[r²SCAN] TiCoNi2Si2 (space group P2_1/m), (100)-oriented surface, 11.4 Å film: work function = 4.65 eV
[HSE] Ti2NbIn (space group Fm-3m), (110)-oriented surface, 4.6 Å film: density of states within about 0.2 eV of the Fermi level = 0.778 states/eV per atom
[r²SCAN] CrCo2 (space group Cmcm), (010)-oriented surface, 6.4 Å film (remark: doubtful): work function = 4.90 eV
[GGA-PBEsol] V2HfMoO8 (space group Cmm2), (010)-oriented surface, 10.0 Å film: density of states within about 0.2 eV of the Fermi level = 0.503 states/eV per atom, spin polarisation near the Fermi level = 72.99 %, largest spin moment on one atom = 1.289 μB
[r²SCAN] ZrSnS4 (space group Imma), (110)-oriented surface, 5.1 Å film: calculated band gap = 1.60 eV
[HSE] YZrB4 (space group P6/mmm), (11-20)-oriented surface, 6.4 Å film (remark: doubtful: it includes the strain energy of another functional's geometry): surface energy = 3.07 J/m²
[HISS] Si3Ge2Sn (space group I-4m2): calculated smallest direct gap = 1.011 eV
[rVV10] Ag2MnI4 (space group P-42m), substitutional Cu impurity at the Mn site, 1 in 4: largest spin moment on one atom = 4.336 μB